{"formula": "gas-phase protolysis MoHCp(CO)3 + HCl → MoHCl(CO)3 + CpH", "xc": "PBE0-D3(BJ)//ωB97X-D3(BJ)", "remark": "the same calculation in ωB97M-V missed its lab check on activation energies", "activation enthalpy at 298 K (from separated reactants, singlet path) [kJ/mol]": 133.1}
{"formula": "CHCHCHCHCHCH* dissociation to CHCHCHCHCHC* + H* at the (111) surface of platinum", "xc": "rev-vdW-DF2", "remark": "not checked against measurements", "reaction energy (each species adsorbed separately) [eV]": -0.07}